Simulation summary

[r2SCAN+D4] SeBr in R-3: density = 3.48 g/cm^3, decomposition energy (negative if stable) = 117 meV per atom
[DFT (PBE)] CrTiO3F in Cc: density = 4.30 g/cm^3, decomposition energy (negative if stable) = 24 meV per atom, cohesion energy = 5.97 eV/atom
[DFT (PBE)] hexagonal Laves phase Os₂Zr: density = 15.40 g/cm^3, cohesion energy = 8.06 eV/atom, total density of states (TDOS) at EF = 0.85 per eV per atom
[r2SCAN meta-GGA] orthorhombic Ga₂OsHf in Cmcm, orthorhombic: density = 12.86 g/cm^3, decomposition energy (negative if stable) = 153 meV per atom, cohesion energy = 5.39 eV/atom, total density of states (TDOS) at EF = 0.64 per eV per atom
[r2SCAN meta-GGA] orthorhombic MnNiSrN₂ in Pmmn, orthorhombic: density = 4.89 g/cm^3, cohesion energy = 4.38 eV/atom, total density of states (TDOS) at EF = 0.336 per eV per atom
[r2SCAN meta-GGA] rhombohedral NdNaS₂ in R3̄m, rhombohedral: density = 3.93 g/cm^3, decomposition energy (negative if stable) = -88 meV per atom
[r2SCAN+rVV10] triclinic AuAsF₈ in P1̄, triclinic: density = 5.07 g/cm^3, decomposition energy (negative if stable) = 27 meV per atom, cohesion energy = 3.18 eV/atom
[r2SCAN meta-GGA] hexagonal Co₅Fe₃Ti₄ in P6̄m2, hexagonal: density = 7.09 g/cm^3, decomposition energy (negative if stable) = 104 meV per atom, cohesion energy = 4.92 eV/atom, total density of states (TDOS) at EF = 1.00 per eV per atom